Computed values

When gaseous Ru(chd)(CO)3 (name: tricarbonyl(1,3-cyclohexadiene)ruthenium) is calculated with ωB97X-D3(BJ), the shortest centre–ligand Ru–C bond distance is 1.914 Å, the longest center-to-ligand Ru–C distance is 2.178 Å, the narrowest C–Ru–C angle is 94 deg, the widest angle at ruthenium between two Ru–C bonds is 99 deg, the smallest C-Ru-chd angle is 118 degrees and the largest C-Ru-chd angle is 121 degrees.